Simulation summary

r2SCAN+rVV10//rev-vdW-DF2 predicts that CH$_2$OH adsorbed on Ir(211) already carrying 1.8 CH$_2$CHCH$_2$ adsorbates per square nanometre (periodic surface cell of 1.09 square nanometres) (remark: the same calculation in rev-vdW-DF2 missed its lab check on clean surfaces) has a formation energy (against CH4(g), H2O(g) and H2(g)) of 0.36 eV.